DFT results

DFT (LDA) run on SrCu (Pnma), neutral Sr vacancy (site 2 of 2), 32-atom cell finished: density of states N(E) averaged over approximately EF ± 0.4 eV = 0.543 states/eV per atom
DFT-PBEsol run on YTa₂N₄ (No. 63), substitutional As on the N site (next to 3 Ta and 2 Y), sublattice concentration 1/24 finished: density of states N(E) averaged over approximately EF ± 0.4 eV = 0.181 states/eV per atom
DFT-PBEsol run on PtCo₂Cu₂Al₅ (No. 12) finished: density of states N(E) averaged over approximately EF ± 0.4 eV = 0.428 states/eV per atom
DFT-r2SCAN run on BaSrPt (No. 156), neutral Ba vacancy, cell size N_atoms = 27 finished: density of states N(E) averaged over approximately EF ± 0.4 eV = 0.492 states/eV per atom
r2SCAN+rVV10 run on TiAl3-type Pd₃In (No. 139) finished: density of states N(E) averaged over approximately EF ± 0.4 eV = 0.483 states/eV per atom
DFT-r2SCAN run on Ca₂Ta₂NiPd₁₁ (No. 139) finished: density of states N(E) averaged over approximately EF ± 0.4 eV = 0.575 states/eV per atom, CaTaPd₆–CaTaNi₆ mixing energy (P4/mmm endmembers as reference) = 41.79 meV per atom
HISS run on Ga3Al3NAs5 (Pm), neutral N-on-Ga antisite (site 1 of 3), 24-atom cell finished: density of states N(E) averaged over approximately EF ± 0.4 eV = 0.046 states/eV per atom
DFT-HSE06 run on SrCaNiZn (No. 160), neutral Ca-on-Zn antisite defect, cell size N_atoms = 28 finished: density of states N(E) averaged over approximately EF ± 0.4 eV = 0.542 states/eV per atom
TPSS run on YbBi₂O₄Cl (No. 123), neutral Yb vacancy, cell size N_atoms = 32 finished: density of states N(E) averaged over approximately EF ± 0.4 eV = 0.626 states/eV per atom
optB88-vdW run on Pd8SbP2 (C2/m) finished: density of states N(E) averaged over approximately EF ± 0.4 eV = 0.398 states/eV per atom
DFT-HSE06 run on TiTa₃NbC₄ (No. 8) finished: density of states N(E) averaged over approximately EF ± 0.4 eV = 0.305 states/eV per atom
DFT-r2SCAN run on ZnV2O4 (I41/amd), Li substituting for V, 1 in 8 finished: density of states N(E) averaged over approximately EF ± 0.4 eV = 0.311 states/eV per atom, near-EF spin polarization = -3.00 %, cell spin magnetic moment = 0.110 μB, largest single-site spin moment (m_max) = 1.600 μB
MS0 run on WTiV₂O₈ (No. 65), substitutional Ta on the vanadium site, sublattice concentration 1/4 finished: density of states N(E) averaged over approximately EF ± 0.4 eV = 0.221 states/eV per atom, near-EF spin polarization = 57.03 %, cell spin magnetic moment = 6 μB, largest single-site spin moment (m_max) = 1.973 μB
DFT-r2SCAN run on TiCoSi (No. 189), substitutional Bi on the Co site, sublattice concentration 1/9 finished: density of states N(E) averaged over approximately EF ± 0.4 eV = 0.630 states/eV per atom
AM05 run on diniobium carbide (No. 164), substitutional Ge on the C site, sublattice concentration 1/9 finished: density of states N(E) averaged over approximately EF ± 0.4 eV = 0.552 states/eV per atom
DFT-r2SCAN run on B2 ruthenium aluminide (No. 221), substitutional Cu on the Al site, sublattice concentration 1/16 finished: density of states N(E) averaged over approximately EF ± 0.4 eV = 0.777 states/eV per atom
MS-B86bl run on HfZrMoN₃ (No. 187) finished: density of states N(E) averaged over approximately EF ± 0.4 eV = 0.524 states/eV per atom
SG4 run on quadruple perovskite NaCu₃V₄O₁₂ finished: density of states N(E) averaged over approximately EF ± 0.4 eV = 0.365 states/eV per atom
GAM run on MgScAu2 (Fm-3m), neutral Mg-on-Au antisite, 64-atom cell finished: density of states N(E) averaged over approximately EF ± 0.4 eV = 0.596 states/eV per atom
vdW-DF3-opt1 run on A15 Mo₃Al (No. 223), substitutional Fe on the Mo site, x_Fe = 4.17% finished: density of states N(E) averaged over approximately EF ± 0.4 eV = 0.519 states/eV per atom
r2SCAN-L run on NbMnNiGa (No. 216) finished: density of states N(E) averaged over approximately EF ± 0.4 eV = 0.830 states/eV per atom
DFT-PBEsol run on Pt₂CuAl₂ (No. 127), substitutional Au on the Pt site, sublattice concentration 1/12 finished: density of states N(E) averaged over approximately EF ± 0.4 eV = 0.260 states/eV per atom
DFT-PBEsol run on Sc₃O (No. 193), neutral native Sc interstitial, cell size N_atoms = 24 finished: density of states N(E) averaged over approximately EF ± 0.4 eV = 0.969 states/eV per atom
HSE12 run on Ca₂Pd₃Sn₂ (No. 160), neutral Sn vacancy (11-fold site), cell size N_atoms = 28 finished: density of states N(E) averaged over approximately EF ± 0.4 eV = 0.361 states/eV per atom
DFT-HSE06 run on Ta₃Mn (No. 223) finished: density of states N(E) averaged over approximately EF ± 0.4 eV = 0.799 states/eV per atom
DFT-r2SCAN run on Ni6ZnGa8 (R-3) finished: density of states N(E) averaged over approximately EF ± 0.4 eV = 0.315 states/eV per atom
DFT-PBEsol run on MgY₂Cu₂ (No. 127), substitutional Lu on the Y site, x_Lu = 12.5% finished: density of states N(E) averaged over approximately EF ± 0.4 eV = 0.855 states/eV per atom
v2-sregTM run on HfIr₃B₄ (No. 147), neutral Hf vacancy, cell size N_atoms = 48 finished: density of states N(E) averaged over approximately EF ± 0.4 eV = 0.189 states/eV per atom
DFT-r2SCAN run on Fe₇Ni (No. 123), substitutional Mn on the Fe site (site 2 of 3), sublattice concentration 1/28 finished: density of states N(E) averaged over approximately EF ± 0.4 eV = 0.848 states/eV per atom, near-EF spin polarization = -60.68 %, cell spin magnetic moment = 76.47 μB, largest single-site spin moment (m_max) = 2.979 μB
DFT-HSE06 run on CuCd₆InO₈ (No. 111), neutral O vacancy (next to 3 Cd and 1 Cu), cell size N_atoms = 32 finished: density of states N(E) averaged over approximately EF ± 0.4 eV = 0.073 states/eV per atom, near-EF spin polarization = -22.58 %, cell spin magnetic moment = 0.894 μB, largest single-site spin moment (m_max) = 0.742 μB
DFT (LDA) run on Ba₃ScPb₂O₉ (No. 164), neutral Pb vacancy, cell size N_atoms = 30 (remark: doubtful: the cell, or its vacuum, may be too small for this result) finished: density of states N(E) averaged over approximately EF ± 0.4 eV = 0.613 states/eV per atom
optB88-vdW run on Ta₃Co (No. 223), substitutional Au on the Co site, sublattice concentration 1/8 finished: density of states N(E) averaged over approximately EF ± 0.4 eV = 0.872 states/eV per atom